Calculated properties

GGA-PBEsol predicts that In2AlGaO6 (R3) has a mixing energy relative to InGaO3 and InAlO3 in the R32 structure of -1.161 meV atom⁻¹.